DFT results

r²SCAN+rVV10 run on Zr(NMe2)4 (TDMAZ) adsorbed on the pristine Al(111) surface, intact molecule, surface coverage 0.91 nm^-2 (remark: some Bader basins are ill defined) finished: net Bader charge on the adsorbate = -0.63 e
rev-vdW-DF2 run on Si3H8 adsorbed on Si-terminated MnP-type RhSi(011) (axes b < a < c) precovered with 8.8 Cl per nm², 1.58 nm² cell finished: net Bader charge on the adsorbate = 0.42 e, work function change on adsorption = -0.39 eV, highest harmonic wavenumber of the adsorbate = 2183 cm-1